At the DFT-r2SCAN level, Pu2H2TeSe (space group P-3m1) shows a mean Bader charge on plutonium atoms of 1.67 e, a mean Bader charge on hydrogen atoms of -0.58 e, a mean Bader charge on tellurium atoms of -0.99 e and a mean Bader charge on selenium atoms of -1.19 e.

At the r2SCAN+U level, GeVO2 (space group C2/m) shows a C44 of 51.3 GPa, a C55 of 44.8 GPa, a C66 of 49.7 GPa, a C15 of 3.0 GPa, a C25 of -7.7 GPa and a C35 of -3.8 GPa.

According to r2SCAN+rVV10, trigonal CsKThBr₆ (space group P3̄1c) has a Cs 5p electron count per atom (filled states) of 6.0, an occupied Cs 5p band centre relative to the VBM of -6.22 eV, a K 3p electron count per atom (filled states) of 6.0, an occupied K 3p band centre relative to the VBM of -11.49 eV, a Th 6d electron count per atom (filled states) of 2.1 and a Th 5f electron count per atom (filled states) of 0.6.

According to DFT-r2SCAN, tetragonal ordered Mg₀.₅Cd₀.₂₅Zn₀.₂₅O (space group I4̄2m) has an absolute value of eQV_zz/h at the oxygen nucleus of 1.86 MHz and an O NQR frequency ν_NQR (highest line) of 0.522 MHz.